We ran r2SCAN hyperfine tensors in a cluster-correlation expansion on the NV⁻ center with Sn at a back site in 3C-SiC with 2.1% ¹³C and 2.4% ²⁹Si under (0, 0, +1)% strain and found that its Ramsey time T2* is 0.656 µs and its Hahn-echo time T2 is 1.54 ms.